Simulation summary

compound	space group	method	result
RbNiSbF₆	#143	r2SCAN+U	effective density of states in the valence band at 300 K 5.9e+20 cm^-3; VB1–VB2 splitting in the spin channel of the VBM 0.91 eV; energy separation between the spin-up and spin-down valence-band maxima 0.06 eV
Sr2RhPtGa4	Amm2	r2SCAN meta-GGA	bare intraband plasma frequency ħω_p 4.29 eV; minimum unscreened ħω_p over polarizations 3.18 eV; position of the lowest plasmon resonance 13.01 eV; localised surface plasmon Q factor (−ε1/ε2) for 633 nm light 0.69; absorptance averaged over the solar spectrum in the opaque limit 40 %; fraction of daylight transmitted by a 10-nm-thick film 42 %